Computed values

fluorinated wurtzite ZnO(10-10) with 11.9 F/nm², ligand transfer F* + SOCl2 → Cl* + SOFCl, which hands Cl to a top Zn atom (originally bonded to 4 F and 1 O), 1.34 nm² cell by transition-state theory on HSE06-D3(BJ)//r2SCAN+rVV10 (remark: r2SCAN+rVV10 missed its lab check on barriers; the products lie above the transition state; the surface is metastable, as it has a lower form) -> log10 of the reaction rate per free site (s⁻¹) from the gas at 1 Torr and 150 °C -4.9, log10 of the reaction rate per free site (s⁻¹) from the gas at 1 Torr and 250 °C -3.9, log10 of the reaction rate per free site (s⁻¹) from the gas at 1 Torr and 350 °C -3.2, log10(k/s⁻¹) from the adsorbed state at 150 °C 2.3, log10(k/s⁻¹) from the adsorbed state at 250 °C 4.2, log10(k/s⁻¹) from the adsorbed state at 350 °C 5.5
dissociation step *CHCHCHCHCCH → *CHCHCHCCH + *CH on the Al-terminated (001) facet of theta-phase CuAl2 by RPBE//rev-vdW-DF2 (remark: not checked against measurements) -> reaction energy for separately adsorbed reactants and products -0.15 eV
beta-Si3N4 (P63/m), Re on Si's site, net spin 0 μB at charge -3 and 1 μB at charge -4 by HISS (remark: one charge is never the lowest (negative U); an unsure charge correction; such barriers missed their lab check, and real ones can be far lower) -> classical e⁻ capture barrier (CCD curve crossing, q_initial = -3) 0.07 eV, nonradiative electron capture barrier in the Marcus approximation, charge state -3 before capture 0.08 eV
H-passivated Ge(100)-(2×1), each dimer atom bonded to one H, reaction Ge-H* + WF6 → Ge-WF5* + HF (ligand exchange on a hydrogen-ended surface), 1.28 nm² cell by transition-state theory on HSE06-D3(BJ)//r2SCAN+rVV10 (remark: not checked against measurements) -> log10(k/s⁻¹) from the adsorbed state at 300 °C -2.1, log10(k/s⁻¹) from the adsorbed state at 400 °C 0.0
reaction Ti(CH3)2Cp2* → Ti(cyclo[CCHCHCHCH])(CH3)2(Cp)* + H* on Al-terminated Al3Ti(110) precovered with 2.7 CH3CH(CH2)CH3 per nm², 1.87 nm² cell by optB88-vdW//rev-vdW-DF2 (remark: the same calculation in rev-vdW-DF2 missed its lab check on clean surfaces' barriers; the program warned about an electronic state; an adsorbed state may be short-lived; it may split as it lands; the barrier may be too high, as the path starts above the reactants' lowest state) -> activation energy (Ea) relative to the adsorbed reactant state 1.73 eV
interstitial F in amorphous In-Ga-Zn oxide (In:Ga:Zn = 1:1:2), at a site where it rests at charge -1 as a fluoride ion, with F bonded to Zn at 2.10 Å, In at 2.20 Å, In at 2.44 Å, Fermi level at the conduction band minimum, against ½F2 by hybrid DFT (HSE06) (remark: a learned potential made the glass; not checked against measurements; one site in one model) -> E_f (q = -1) -3.38 eV
gaseous WHCl5 by PBE0-D3(BJ) -> electric dipole moment 0.79 D, E(HOMO) -8.56 eV, calculated HOMO-LUMO separation 3.87 eV, vibrational zero-point energy 40.6 kJ mol⁻¹, entropy at 298 K and standard pressure 416 J/(mol K), harmonic IR peak position of the most intense band 384 cm-1
gas-phase reaction BH2(NEtMe) → BH2(NHMe) + C2H4 by CCSD(T)//PBE0-D3(BJ) (remark: not checked against measurements) -> enthalpy of activation at 298 K (one step) 370.5 kJ mol⁻¹
hexagonal SiC (carborundum) (P6_3mc, no. 186), 4H polytype, in tension along [0001], other stresses relaxed by DFT (r2SCAN) -> lateral strain in the [2-1-10] direction at 1% elongation -0.1 %, lateral strain in the [2-1-10] direction at 2.5% elongation -0.2 %, lateral strain in the [2-1-10] direction at 5% elongation -0.3 %, lateral strain in the [2-1-10] direction at 7.5% elongation -0.4 %, lateral strain in the [2-1-10] direction at 10% elongation -0.4 %, lateral strain in the [2-1-10] direction at 12.5% elongation -0.4 %
amorphous In-Ga-Zn oxide (In:Ga:Zn = 4:2:3), O atom (bonded to 1 In and 2 Ga; 3.79 Å from the defect) at an O vacancy holding one H (charge -1; as H on metal; the missing O was bonded to 2 In and 1 Zn; nearest metals In at 1.7 Å, In at 2.1 Å, Zn at 2.1 Å, In at 3.4 Å and In at 3.5 Å) by HSE06 on r2SCAN geometries (remark: such values missed their lab check; a learned potential made the glass; metals trap two of the electrons, and in HSE06 such forms are almost never as stable as charge +1) -> nuclear quadrupole coupling constant C_Q of ¹⁷O 3.95 MHz
GaAs (F-43m) at a substitutional Te doping level of 6.9×10²⁰ cm⁻³ (As-site dopant fraction x = 3.12%), periodic array of neutral dopants, at the undoped r2SCAN lattice, no spin-orbit coupling by LAK on r2SCAN geometries (remark: the same calculation in HSE06 missed its lab check) -> band-filling shift of the absorption edge for as many electrons in the rigid bands of the dopant-free host 0.644 eV, electron optical mass (pristine host, rigid-band model, same carrier concentration) 0.212 m0, unscreened plasma frequency ħω_p (rigid-band model of the undoped host, same electron density) 2.11 eV
the gas-phase protolysis Rh(acac)3 + CH3OH → Rh(CH3O)(acac)2 + Hacac, Hacac: acetylacetone (enol), acac: acetylacetonate by transition-state theory with Eckart tunneling on r2SCAN-D4//ωB97X-D3(BJ) (remark: the same calculation in ωB97M-V missed its lab check on rates; in ωB97M-V at 300 °C it's limited by the products' separation, so only an upper bound; a second search found a slower path, over a saddle) -> base-10 logarithm of the limiting high-pressure rate constant k∞ in cm³ molecule⁻¹ s⁻¹ at 100 °C -28.1, base-10 logarithm of the limiting high-pressure rate constant k∞ in cm³ molecule⁻¹ s⁻¹ at 200 °C -23.6, base-10 logarithm of the limiting high-pressure rate constant k∞ in cm³ molecule⁻¹ s⁻¹ at 300 °C -20.7, base-10 logarithm of the limiting high-pressure rate constant k∞ in cm³ molecule⁻¹ s⁻¹ at 400 °C -19.2
gaseous Ge(vinyl), name: vinylgermanium by r2SCAN-D4//ωB97X-D3(BJ) (remark: not checked against measurements) -> vertical ionization energy 7.12 eV, adiabatic ionization energy 6.95 eV, electron affinity (vertical) 1.09 eV, adiabatic EA 1.25 eV, vertical detachment energy (VDE) of the anion 1.26 eV
hexagonal ZnS (zinc(II) sulfide) (P6_3mc, no. 186), 1/3[1-100](0001) slip, in the glide set by PBEsol on r2SCAN geometries (remark: not checked against measurements) -> unstable stacking fault energy γ_usf with relaxation only normal to the slip plane 800 mJ/m², γ-surface energy at the full slip vector, atoms relaxed only perpendicular to the slip plane -14.3 mJ/m²
clean GaAs(001)-c(4×4)β surface, reaction GaCH3(g) → GaCH3* (adsorption of a growth species), 1.28 nm² cell by HSE06-D3(BJ)//r2SCAN+rVV10 (remark: not checked against measurements; includes a rearrangement of the surface) -> adsorption energy E_ads (negative if bound) -2.22 eV
MnP-type RhSi(011) slab with one Al-for-Si substitution 2.6 Å from its Si-terminated surface, axes b < a < c by RPBE on rescaled rev-vdW-DF2 geometries (remark: the same calculation in rev-vdW-DF2 missed its lab check on pure metals) -> Al_Si defect formation energy with chemical potentials from solid Al and solid Si 0.10 eV, segregation energy E_seg with respect to the same type of site at a depth of 4.2 Å (negative if this site is favoured) -0.14 eV
F-terminated α-cristobalite SiO2(101) (4.9 F/nm²), surface Si atom (bonded to 4 O; 2.9 Å below the surface's top heavy atom; one of 4 alike) by HSE06 ΔSCF on r2SCAN+rVV10 geometries (remark: its lab check passed, but had no case like this) -> Si 2p3/2 CEBE (vs. vacuum, calibrated to one measured line) 109.83 eV
N_O defect in a-Ga-Zn-O (Ga/Zn = 1/2), at an O site originally bonded to Ga at 1.85 Å, Zn at 1.97 Å, Zn at 2.02 Å, Zn at 2.12 Å by HISS (remark: a learned potential made the glass; not checked against measurements, and a related check on crystals missed; a single hole may be bound too weakly; one site in one model) -> effective electron–electron correlation energy U 1.32 eV
hydrogen-terminated Si0.5Ge0.5(100) (2×1 reconstruction, one hydrogen atom at each end of every dimer), band of the bend of GeH bonded to Ge and two Si (2 modes per cell) at the reacting site after the step Si-H* + Hf(NMe2)4 → Si-Hf(NMe2)3* + HNMe2, 1.2 nm² cell by rev-vdW-DF2 (remark: not checked against measurements; one random arrangement of the alloy; the product may have lower forms) -> integrated IR absorption intensity per cell, polarised along the surface normal 0.5 km/mol
the gas-phase reaction WOCl4(OH2) → WOCl4 + H2O by a collision-limit estimate on ωB97M-V//PBE0-D3(BJ) (remark: not checked against measurements) -> log10 of the upper-bound first-order rate constant (s⁻¹) in the high-pressure limit at 200 °C 9.9, log10 of the upper-bound first-order rate constant (s⁻¹) in the high-pressure limit at 300 °C 11.0, log10 of the upper-bound first-order rate constant (s⁻¹) in the high-pressure limit at 400 °C 11.8
W2C (P-31m), H trapped at a vacancy of C, the lowest of the inequivalent C sites, H next to 6 W, including the vacancy's formation, H taken from H2 gas, removed C referred to the pure element by PBEsol on rescaled r2SCAN geometries (remark: not checked against measurements) -> solution energy E_sol excluding zero-point energy 0.04 eV, solution energy E_sol with r²SCAN ZPE 0.06 eV
C on an interstitial site of the asymmetric 48.9° Σ51 grain boundary (1 -4 0)/(-10 -2 7) in bcc Mo, site ranked 64 of 123 from the most stable by a learned potential, 0.81 solute atoms per nm² by RPBE (remark: not checked against measurements) -> segregation energy, E_seg = E(segregated) − E(most stable site in bulk Mo) -0.85 eV
clean c-TaN(100) with a distorted structure, F atom (bonded to Ta of the surface; one of 2 alike) of reacted XeF2 (split into Xe (on Ta) and 2 × F (on Ta)), coverage 0.65 per nm² by RPBE ΔSCF on r2SCAN+rVV10 geometries (remark: its lab check passed, but had no case like this; the thin slab distorts; the surface is metastable, as it has a lower form; the slab is probably too thin, so it may be 0.4 eV off; other products may be lower) -> binding energy of the F 1s photoemission line (zero at the Fermi level, calibrated using one measured line) 684.28 eV
O_i in amorphous InGaZnO4 generated with a cooling rate of 270 K/ps, at a site where it rests at charge 0 as a peroxide ion, with O bonded to In at 2.17 Å, In at 2.23 Å, In at 2.24 Å, and O bonded to Ga at 1.90 Å, In at 2.25 Å by DFT (r2SCAN) (remark: a learned potential made the glass; not checked against measurements, and a related check on crystals missed; one site in one model) -> charge-state transition level (0/2-) referenced to the VBM 0.38 eV